Computed values

When the Ca$_\text{Al}$-Hf$_\text{Al}$ associate in alpha-Al$_2$O$_3$ (in the q = 0 charge state) is calculated with DFT (r2SCAN) (remark: such values missed their lab check, which had only other elements), the initial-state Al 2p binding-energy shift from the perfect crystal (mean over 2 atoms 2.9 Å from the defect's centre) is -0.10 eV and the initial-state Al 2p binding-energy shift from the perfect crystal (mean over 3 atoms 3.0 Å from the defect's centre) is 0.08 eV.
We ran DFT (r2SCAN) on the B$_\text{Al}$-Si$_\text{Al}$ associate in wurtzite AlN (space group P6$_3$mc, no. 186) (in the q = -1 charge state) (remark: such values missed their lab check, which had only other elements) and found that its initial-state Al 2p binding-energy shift from the perfect crystal (one atom 2.5 Å from the defect's centre) is -0.08 eV, its initial-state Al 2p binding-energy shift from the perfect crystal (one atom 2.9 Å from the defect's centre) is -0.62 eV, its initial-state Al 2p binding-energy shift from the perfect crystal (one atom 3.1 Å from the defect's centre) is -0.47 eV, its initial-state Al 2p binding-energy shift from the perfect crystal (one atom 3.6 Å from the defect's centre) is -0.94 eV, its initial-state Al 2p binding-energy shift from the perfect crystal (one atom 3.8 Å from the defect's centre) is -0.48 eV and its initial-state Al 2p binding-energy shift from the perfect crystal (one atom 4.1 Å from the defect's centre) is -0.93 eV.